Simulation summary

* tetragonal AlBP2 [P-4m2]: PBEsol on HSE06 bands with spin–orbit coupling hole mobility parallel to the applied stress at room temperature 405.0 cm² V⁻¹ s⁻¹
* GeSiC2 [P-4m2]: PBEsol on HSE06 bands with spin–orbit coupling (remark: doubtful) hole mobility parallel to the applied stress at room temperature 368.6 cm² V⁻¹ s⁻¹, mean transverse hole mobility μh (⊥ loading axis, T = 300 K) 379.1 cm² V⁻¹ s⁻¹